First-principles data

Calculations on Cu₂Ag₂SnSb in P4mm, no. 99 with DFT (LDA) yield a calculated electronic band gap of 0.0 eV.